Calculated properties

* BiAgLaF in P4/nmm: PET-MAD-S 1.6 (machine-learned potential) bulk modulus 69 GPa